Simulation summary

[r²SCAN] orthorhombic ScNb₂C₃ [No. 62]: states at the Fermi level per eV per atom of its element (Sc 3d) = 0.13, states at the Fermi level per eV per atom of its element (Nb 4d) = 0.37, states at the Fermi level per eV per atom of its element (C 2p) = 0.17